[hybrid DFT (HSE06)] regular O atom (as a self-trapping site) near the interface of amorphous HfO2 on amorphous InGaZn4O7, 3.6 Å from interface 2 in a-HfO2, coordinated by 3 Hf (remark: one site in one model; this method missed its lab check; includes rebonding): vertical level above valence band of amorphous InGaZn4O7 (charge +1 to 0) = 2.71 eV, relaxation energy after the vertical transition (charge +1 to 0) = 1.70 eV, mass-weighted displacement ΔQ between the charge states (+1/0) = 7.6 amu^½ Å